* Ag3AlB8 (space group P6/mmm): DFT (PBEsol) lowest zone-centre optic mode frequency (negative when imaginary) -72.41 cm-1
* Mg2ZnPb3Se3Te3 (space group P31m): PET-MAD-S 1.6 (machine-learned potential) lowest zone-centre optic mode frequency (negative when imaginary) 39.62 cm-1
* ZrRhPdAu (space group Pmmm): hybrid DFT (HSE06) lowest zone-centre optic mode frequency (negative when imaginary) 109.8 cm-1
* Hf2CuB2 (space group Cmmm): DFT (PBEsol) lowest zone-centre optic mode frequency (negative when imaginary) 140.3 cm-1, electron-phonon coupling strength λ 0.360, mean free path of electrons at 300 K 7.986 nm
* Ge3C (space group Imm2): PET-OMat-S (machine-learned potential) lowest zone-centre optic mode frequency (negative when imaginary) 43.15 cm-1
* Ni2CuAl3 (space group P-3m1): PET-OMat-S (machine-learned potential) lowest zone-centre optic mode frequency (negative when imaginary) 117.4 cm-1
* Ti3SiC (space group Pm-3m), on the lattice of Ti3GaC: SG4 lowest zone-centre optic mode frequency (negative when imaginary) 141.1 cm-1
* CsCaCO3F (space group P-6m2): SevenNet-0 (machine-learned potential) lowest zone-centre optic mode frequency (negative when imaginary) -135.2 cm-1